{"compound": "Ta3Nb3Ru2", "space_group": "Immm", "method": "r2SCAN", "energy of formation [eV per atom]": -0.27}
{"compound": "V2CSe", "space_group": "P63/mmc", "method": "r2SCAN", "energy of formation [eV per atom]": -0.65}
{"compound": "NiAg3Al6", "space_group": "Pnnm", "method": "r2SCAN", "energy of formation [eV per atom]": -0.11}
{"compound": "CsTl2PuI6 (cesium thallium plutonium iodide)", "space_group": "P1", "method": "r²SCAN+rVV10", "energy of formation [eV per atom]": -1.18}